gaseous PH2Et, name: ethylphosphine; CCSD(T)//ωB97X-D3(BJ); vertical IE 9.52 eV
gaseous MoCl3(NEtMe), name: trichloro(ethylmethylamido)molybdenum; r2SCAN-D4//ωB97X-D3(BJ) (remark: not checked against measurements); vertical IE 7.52 eV; adiabatic ionization energy 7.18 eV; vertical EA 1.04 eV; EA_ad 1.92 eV; vertical detachment energy of the anion 2.73 eV
gaseous RuO2Cl2, name: dichlorodioxoruthenium; PBE0-D3(BJ)//ωB97X-D3(BJ) (remark: not checked against measurements; the double hybrid and the other functionals disagree); vertical IE 10.31 eV
gaseous CF2ClCF2Cl, name: 1,2-dichlorotetrafluoroethane; PBE0-D3(BJ)//ωB97X-D3(BJ); vertical IE 11.93 eV
gaseous AsCl2(OEt), name: dichloro(ethoxy)arsine; PBE0-D3(BJ)//ωB97X-D3(BJ) (remark: not checked against measurements); vertical IE 10.39 eV; EA_ad 1.36 eV; vertical detachment energy of the anion 3.30 eV
gaseous BHI2, name: diiodoborane; PBE0-D3(BJ)//ωB97X-D3(BJ); vertical IE 9.33 eV
gaseous P(CF3), name: (trifluoromethyl)phosphorus; ωB97M-V//ωB97X-D3(BJ) (remark: not checked against measurements); vertical IE 10.44 eV; adiabatic ionization potential with rearrangement of the cation 7.97 eV; vertical EA 1.69 eV; EA_ad 1.88 eV; vertical detachment energy of the anion 2.00 eV
gaseous WF3Cl, name: chlorotrifluorotungsten; ωB97M-V//ωB97X-D3(BJ) (remark: not checked against measurements; a ground state's spin is unsure); vertical IE 9.55 eV; adiabatic ionization energy 8.63 eV; vertical EA 1.74 eV; EA_ad 2.38 eV
gaseous TiHCl, name: chlorohydridotitanium; PBE0-D3(BJ)//ωB97X-D3(BJ) (remark: not checked against measurements); vertical IE 8.08 eV; adiabatic ionization energy 7.79 eV; vertical EA 0.77 eV
gaseous Rh(CO)(PF3), name: carbonyl(trifluorophosphine)rhodium; r2SCAN-D4//ωB97X-D3(BJ) (remark: not checked against measurements); vertical IE 8.25 eV; adiabatic ionization energy 7.69 eV; vertical EA 1.57 eV; EA_ad 2.36 eV; vertical detachment energy of the anion 2.92 eV
gaseous SnCl4(NH3), name: amminetetrachlorotin; B2GP-PLYP-D3(BJ)//ωB97X-D3(BJ) (remark: not checked against measurements); vertical IE 11.00 eV; adiabatic ionization energy 10.00 eV; vertical EA 0.96 eV; EA_ad 2.08 eV; vertical detachment energy of the anion 3.64 eV
gaseous GaBr3(OMe2), name: tribromo(dimethyl ether)gallium; B2GP-PLYP-D3(BJ)//ωB97X-D3(BJ) (remark: not checked against measurements); vertical IE 10.16 eV; adiabatic ionization energy 9.38 eV; adiabatic electron affinity (AEA) with the anion as a loose complex of fragments 1.18 eV; vertical detachment energy of the anion (weakly bound fragments) 3.30 eV
gaseous TiCl3Br, name: bromotrichlorotitanium; PBE0-D3(BJ)//ωB97X-D3(BJ); vertical IE 10.91 eV
gaseous IrCl(CO)2, name: dicarbonylchloroiridium; CCSD(T)//ωB97X-D3(BJ) (remark: not checked against measurements); vertical IE 9.69 eV; adiabatic ionization energy 9.53 eV; vertical EA 1.57 eV; EA_ad 2.07 eV; vertical detachment energy of the anion 2.59 eV
gaseous La(tBu)Cl2, name: (tert-butyl)dichlorolanthanum; B2GP-PLYP-D3(BJ)//ωB97X-D3(BJ) (remark: not checked against measurements); vertical IE 7.74 eV; adiabatic ionization potential with rearrangement of the cation 6.94 eV; vertical EA 0.93 eV; EA_ad 1.04 eV; vertical detachment energy of the anion 1.11 eV
gaseous NbCl5(CO), name: carbonylpentachloroniobium; B2GP-PLYP-D3(BJ)//ωB97X-D3(BJ) (remark: not checked against measurements); vertical IE 10.75 eV; adiabatic ionization energy 9.94 eV; vertical EA 2.66 eV; EA_ad 3.13 eV; vertical detachment energy of the anion 3.41 eV
gaseous Ir(iPr-amd), name: (N,N'-diisopropylacetamidinato)iridium; ωB97M-V//ωB97X-D3(BJ) (remark: not checked against measurements); vertical IE 5.92 eV; adiabatic ionization energy 5.83 eV; vertical EA 0.18 eV
gaseous WF2Cl, name: chlorodifluorotungsten; r2SCAN-D4//ωB97X-D3(BJ) (remark: not checked against measurements); vertical IE 8.65 eV; vertical EA 1.17 eV; EA_ad 1.19 eV; vertical detachment energy of the anion 1.29 eV
gaseous ZrCl(NH2)2, name: diamidochlorozirconium; PBE0-D3(BJ)//ωB97X-D3(BJ) (remark: not checked against measurements); vertical IE 6.53 eV; adiabatic ionization energy 6.41 eV; vertical EA 0.24 eV; EA_ad 0.35 eV; vertical detachment energy of the anion 0.49 eV
gaseous WO2(OH)2, name: dihydroxodioxotungsten; PBE0-D3(BJ)//ωB97X-D3(BJ) (remark: not checked against measurements); vertical IE 11.07 eV; adiabatic ionization energy 10.55 eV; EA_ad 0.99 eV; vertical detachment energy of the anion 2.44 eV
gaseous SnMe3(vinyl), name: trimethyl(vinyl)tin; CCSD(T)//ωB97X-D3(BJ) (remark: not checked against measurements); vertical IE 9.52 eV; adiabatic ionization energy 8.65 eV
gaseous WOS, name: oxosulfidotungsten; ωB97M-V//ωB97X-D3(BJ) (remark: not checked against measurements; a ground state's spin is unsure; spin-contaminated); vertical IE 8.46 eV; adiabatic ionization energy 8.39 eV; vertical EA 2.24 eV; EA_ad 2.36 eV
gaseous SrH2, name: strontium dihydride; B2GP-PLYP-D3(BJ)//ωB97X-D3(BJ) (remark: not checked against measurements); vertical IE 7.53 eV; adiabatic ionization potential with rearrangement of the cation 5.13 eV; vertical EA 0.57 eV; EA_ad 0.67 eV; vertical detachment energy of the anion 0.75 eV
gaseous SiO(OH)2, name: dihydroxooxosilicon; CCSD(T)//ωB97X-D3(BJ) (remark: not checked against measurements); vertical IE 11.13 eV; adiabatic ionization energy 10.48 eV; EA_ad 0.58 eV; vertical detachment energy of the anion 1.79 eV
gaseous AlH(NMe2)2, name: bis(dimethylamido)hydridoaluminium; PBE0-D3(BJ)//ωB97X-D3(BJ); vertical IE 7.59 eV
gaseous Pt(CO)3(NH3), name: amminetricarbonylplatinum; ωB97M-V//ωB97X-D3(BJ) (remark: not checked against measurements); vertical IE 8.33 eV; adiabatic ionization energy 7.39 eV; vertical EA 0.12 eV; adiabatic electron affinity (AEA) with the anion as a loose complex of fragments 1.16 eV; vertical detachment energy of the anion (weakly bound fragments) 1.44 eV
gaseous OsI, name: osmium monoiodide; ωB97M-V//ωB97X-D3(BJ) (remark: not checked against measurements; includes a large, rough spin-orbit shift; not a one-electron transition, so may not be a spectrum's first strong band); vertical IE 8.33 eV
gaseous MoF2, name: molybdenum difluoride; PBE0-D3(BJ)//ωB97X-D3(BJ) (remark: not checked against measurements); vertical IE 8.97 eV; adiabatic ionization energy 8.78 eV; vertical EA 0.83 eV
gaseous HfCl3(NEtMe), name: trichloro(ethylmethylamido)hafnium; r2SCAN-D4//ωB97X-D3(BJ) (remark: not checked against measurements); vertical IE 8.74 eV; adiabatic ionization energy 8.24 eV; EA_ad 0.61 eV; vertical detachment energy of the anion 1.65 eV
gaseous nPrOH, name: 1-propanol; PBE0-D3(BJ)//ωB97X-D3(BJ); vertical IE 10.31 eV; adiabatic ionization energy 9.61 eV
gaseous SiHF2Br, name: bromodifluorosilane; r2SCAN-D4//ωB97X-D3(BJ) (remark: this method's mean absolute error is over its lab check's limit); vertical IE 11.58 eV
gaseous VH4, name: vanadium tetrahydride; B2GP-PLYP-D3(BJ)//ωB97X-D3(BJ) (remark: not checked against measurements); vertical IE 9.20 eV; vertical EA 2.13 eV; EA_ad 2.43 eV